According to harmonic transition-state theory on optB88-vdW//rev-vdW-DF2, the dissociation of adsorbed MoCl5 into adsorbed MoCl4 and Cl on Cl-precovered Mo(321) (7.2 Cl atoms per nm²) (slab area 1.11 × 10⁻¹⁴ cm² per cell) (remark: the same calculation in rev-vdW-DF2 missed its lab check on clean surfaces' barriers; the layer rearranges into a higher form than its reference, and a lower one may exist; an adsorbed state may be short-lived; it may split as it lands; the barrier may be too high, as the path starts above the reactants' lowest state; no saddle was found on the path) has a log10 of the backward rate constant in s⁻¹ (300 °C, per site at unit coverages) of -6.6.